Calculated properties

We ran HSE06 with spin–orbit coupling on negative charge carriers (e⁻) in ordered SnSe0.5S1.5 (Pm, monoclinic) and found that its Seebeck coefficient (1e+18 cm⁻³ doping, 900 K) is -692 uV/K, its Seebeck coefficient (1e+19 cm⁻³ doping, 900 K) is -493 uV/K, its Seebeck coefficient (1e+20 cm⁻³ doping, 900 K) is -298 uV/K and its Seebeck coefficient (1e+21 cm⁻³ doping, 900 K) is -120 uV/K.
We ran HSE06 with spin–orbit coupling on holes in the valence band of Y6UO12 (R-3, rhombohedral) (remark: The holes are so heavy that they may hop rather than move in bands, which the calculation assumes) and found that its Seebeck coefficient (1e+18 cm⁻³ doping, 900 K) is 856 uV/K, its Seebeck coefficient (1e+19 cm⁻³ doping, 900 K) is 658 uV/K, its Seebeck coefficient (1e+20 cm⁻³ doping, 900 K) is 459 uV/K and its Seebeck coefficient (1e+21 cm⁻³ doping, 900 K) is 260 uV/K.